r²SCAN gives an In atom (neighbours O at 2.07, 2.14, 2.28 and 2.29 Å; nearest metal In at 2.98 Å; 1.96 Å from the defect) with the most spin in its sphere at an O vacancy (charge +1; the missing O was bonded to 3 In and 1 Ga; nearest metals In at 2.0 Å, In at 2.2 Å, In at 2.3 Å, Ga at 2.9 Å and Zn at 3.2 Å) in amorphous In-Ga-Zn oxide (In:Ga:Zn = 3:1:2) (remark: a learned potential made the glass; this form is never the stable one in HSE06) a s-orbital spin population in the atom's PAW sphere of 0.082 electrons, a p component of the local spin magnetization in the PAW sphere of 0.062 electrons and a d contribution to the atomic spin moment inside the PAW sphere of 0.005 electrons.

r2SCAN-D4//PBE0-D3(BJ) gives the gas-phase reaction [AlMe2(SH)]2 → 2 AlMe2(SH) (remark: not checked against measurements) an enthalpy change of dissociation at 298 K of 159.9 kJ mol⁻¹.

rev-vdW-DF2 predicts that the band of the rock of CH3 bonded to Si (mixed with the antisymmetric Si-C stretch of CH3 bonded to Si; the 2nd highest in wavenumber of 3 such; 2 modes per cell) at the reacting site after the step O-H* + SiMe3(NMe2) → O-SiMe3* + HNMe2 on hydroxylated monoclinic HfO2(-111), with 2.3 terminal OH and 2.3 bridging OH per nm² (1.3 nm² cell) (remark: such values missed their lab check in r2SCAN+rVV10; the product may have lower forms) has an ω_harm (intensity-weighted mean) of 733 1/cm.

transition-state theory on ωB97M-V//r2SCAN+rVV10 predicts that MoO2Cl2 adsorbed on a full inhibitor layer of acetylacetone (enol) (bound by Hacac + OH* → C5H7O2* + H2O; 3.0 per nm²) on hydroxylated m-ZrO₂(-111) with 4.5 × 10¹⁴ bridging OH/cm² (at a gas pressure of 10 Pa, in a 1.33 nm² simulation cell) (remark: not checked against measurements; with estimated vibrations) has a base-10 logarithm of the equilibrium fractional coverage of the intact adsorbate at 400 °C, without reactions of -7.5.

LAK ΔSCF on r2SCAN geometries predicts that a Zn atom (neighbours O at 1.93, 2.01, 2.09 and 2.17 Å; nearest metal Zn at 2.92 Å; 2.03 Å from the defect) at an O vacancy (charge +2; the missing O was bonded to 1 In, 1 Ga and 2 Zn; nearest metals Zn at 2.0 Å, Zn at 2.3 Å, In at 2.6 Å, Ga at 2.9 Å and Ga at 3.2 Å) in amorphous In-Ga-Zn oxide (In:Ga:Zn = 5:1:3) (remark: not checked against measurements; a learned potential made the glass; includes a lasting rearrangement of the glass; without the cell's charged background, about 0.2 eV higher per unit of positive charge) has a Zn 2p chemical shift in binding energy, referenced to the average of all Zn sites in the defect-free film of 0.53 eV.

ωB97X-D3(BJ) predicts that the gas-phase silylation reaction MoOCl₃ + SiH₄ → MoO(SiH₃)Cl₂ + HCl has a newly formed Mo–Si bond distance in product 1 of 2.50 Å, a Mayer bond order (MBO) of the newly formed Mo–Si bond in the first product of 0.99, a Hirshfeld partial charge on the Mo atom of the first product of 0.64 e, a d(H–Cl) of the new bond in the second product of 1.28 Å and a MBO of the newly formed H–Cl bond in product 2 of 0.99.

r2SCAN with semicore states gives an O atom (bonded to 1 In, 1 Ga and 1 Zn at 1.83 to 2.10 Å) in In-Ga-Zn oxide (amorphous, 4:1:1 metal atomic ratio) (defect-free, melt-quenched sample 3) (remark: such values missed their lab check; a learned potential made the glass) an electric quadrupole coupling constant C_Q of the O-17 nucleus of 4.78 MHz.

r2SCAN+rVV10 on rescaled rev-vdW-DF2 geometries gives one S-for-Si substitution 1.4 Å deep in NiSi₂(111) with Si termination (remark: the same calculation in rev-vdW-DF2 missed its lab check on pure metals; metastable, as the impurity lies lower away from the site) a substitutional formation energy E_f (μ_S from gaseous H₂S minus H₂, μ_Si from bulk solid Si) of 1.74 eV and an E_seg (vs. equivalent site 4.6 Å deep, negative when this site is preferred) of 0.17 eV.